DFT results

Task: estimate the r2SCAN ΔSCF on r2SCAN+rVV10 geometries result for a C atom (in C10H28GeO2SbSi2; bonded to 3 H and Si; one of 6 alike) of the adsorbed product of the step O-Ge(OEt)3* + Sb(SiMe3)3 → O-Ge(OEt)2(Sb(SiMe3)2)* + SiMe3(OEt) (earlier: Ge(OEt)4 binds at O-H and loses OEt as EtOH) on α-cristobalite SiO2(101) with 4.9 single silanols per nm² (coverage 0.61 per nm²) (remark: not checked against measurements; the product may have lower forms).
Answer: initial-state part of the C 1s shift (relative to C bonded to 3 H and Si in gaseous Sb(SiMe3)3) 0.76 eV

Task: estimate the r2SCAN ΔSCF on r2SCAN+rVV10 geometries result for a C atom (bonded to H, 2 C and Hf; one of 10 alike) of intact adsorbed HfCp2Cl2 on Mo(110) with half a monolayer of O adsorbed at three-fold hollows in a (2×1) pattern (coverage 0.89 per nm²) (remark: not checked against measurements).
Answer: initial-state part of the C 1s shift (relative to C bonded to H, 2 C and Hf in gaseous HfCp2Cl2, after adding the adsorbate-free surface's work function) 1.22 eV

Task: estimate the r2SCAN ΔSCF on r2SCAN+rVV10 geometries result for a C atom (bonded to 2 C and N) of intact adsorbed aniline on clean (10-10) surface of β-Si3N4 (coverage 0.76 per nm²) (remark: not checked against measurements; at best metastable, as a reacted form is lower; a bond of the surface opens).
Answer: initial-state part of the C 1s shift (relative to C bonded to N and 2 C in gaseous aniline) 3.13 eV

Task: estimate the r2SCAN ΔSCF on r2SCAN+rVV10 geometries result for a C atom (in C2H6N; bonded to 3 H and N; one of 2 alike) of the adsorbed product of the step Ta(NMe2)5 → Ta(NMe2)4* + NMe2* on clean Cu(111) surface (coverage 1.14 per nm²) (remark: not checked against measurements; the product may have lower forms).
Answer: initial-state part of the C 1s shift (relative to C bonded to 3 H and N in gaseous Ta(NMe2)5, after adding the adsorbate-free surface's work function) 1.69 eV